Fm-3m GeTe(110) grown on F-43m InP(110) was studied in r2SCAN+rVV10 with HSE06 band edges, where its VBM of the film relative to the substrate equals 1.22 eV and its CBM of the film relative to the substrate equals 0.122 eV. Within r2SCAN+rVV10 with HSE06 band edges, I4/mmm XeF<sub>2</sub>(110) grown on I-42d CuInSe<sub>2</sub>(103) is found to have a VBM of the film relative to the substrate of -1.27 eV and a CBM of the film relative to the substrate of 1.87 eV. Within r2SCAN+rVV10, P6<sub>3</sub>/mmc Mg(0001)/Pm-3m Ni<sub>3</sub>Si(111) is found to have a work of separation W<sub>sep</sub> of 2.68 J/m^2, a shortest interatomic distance across the interface of 2.44 Å and a contact potential difference (CPD) of -1.29 eV. Pmc2<sub>1</sub> AlInN<sub>2</sub>(010) [wurtzite (10-10)] grown on Pmn2<sub>1</sub> Cu<sub>2</sub>CdSiSe<sub>4</sub>(110) was studied in r2SCAN+rVV10 with HSE06 band edges, where its VBM of the film relative to the substrate equals -0.534 eV and its CBM of the film relative to the substrate equals 0.407 eV. Within r2SCAN+rVV10 with HSE06 band edges, Au(111) on SrO-ended SrTiO3(001) (cubic perovskite structure) is found to have an electron injection barrier of 2.03 eV. Within r2SCAN+rVV10, Fm-3m TiN(100) on Pnma CuSbS2(001) is found to have a shortest interatomic distance across the interface of 2.58 Å and an interface dipole of -1.74 eV. Pmn2<sub>1</sub> Cu<sub>2</sub>MgSiS<sub>4</sub>(010)/P-3m1 BaMg<sub>2</sub>As<sub>2</sub>(0001) was studied in r2SCAN+rVV10, where its work of separation W<sub>sep</sub> equals 0.656 J/m^2, its shortest interatomic distance across the interface equals 2.24 Å and its interface dipole equals 0.936 eV. Pnma GdAlO<sub>3</sub>(100) grown on I4/mmm SrO<sub>2</sub>(001), lattice match 2 was studied in r2SCAN+rVV10 with HSE06 band edges (remark: 4f levels left out), where its VBM of the film relative to the substrate equals -0.926 eV and its CBM of the film relative to the substrate equals 1.21 eV. Pa-3 FeS<sub>2</sub>(100)/Pm-3m PbTiO<sub>3</sub>(100) was studied in r2SCAN+rVV10, where its work of separation W<sub>sep</sub> equals 0.905 J/m^2, its shortest interatomic distance across the interface equals 2.60 Å and its interface dipole equals -0.522 eV. Fm-3m Ni(110)/R-3m B(11-20), lattice match 3 was studied in r2SCAN+rVV10, where its shortest interatomic distance across the interface equals 1.91 Å and its interface dipole equals 0.164 eV. the IrO<sub>2</sub>(110)/antimonene monolayer contact was studied in r2SCAN+rVV10 with HSE06 band edges (remark: the sheet didn't stay whole; this method failed a lab check: a barrier's change between two contacts, against spectra), where its electron injection barrier equals 0.823 eV and its hole injection barrier equals 0.646 eV. Within r2SCAN meta-GGA, chalcopyrite magnesium germanium phosphide is found to have a bulk modulus B of 71 GPa. Within r2SCAN+rVV10, Fm-3m BaF2(111) on Pnma GeSe(001) is found to have a work of separation W<sub>sep</sub> of 0.179 J/m^2, a shortest interatomic distance across the interface of 2.81 Å and an interface dipole of -0.105 eV. Within r2SCAN+rVV10 with HSE06 band edges, Im-3m Na(100) on top of C2/m Lu<sub>2</sub>Si<sub>2</sub>O<sub>7</sub>(110) (remark: this method failed a lab check: a barrier's change between two metals on one substrate) is found to have an electron injection barrier of 1.12 eV and a hole injection barrier of 5.61 eV. R32 Ni<sub>3</sub>Se<sub>2</sub>(01-12)/Pmn2<sub>1</sub> Cu<sub>2</sub>ZnSiS<sub>4</sub>(010) was studied in r2SCAN+rVV10 (remark: this method failed a lab check: work of separation), where its work of separation W<sub>sep</sub> equals 0.498 J/m^2. Fm-3m BaTe(100) on Ia-3 AgSbF6(100) was studied in r2SCAN+rVV10 with HSE06 band edges, where its VBM of the film relative to the substrate equals 3.43 eV and its CBM of the film relative to the substrate equals 2.13 eV.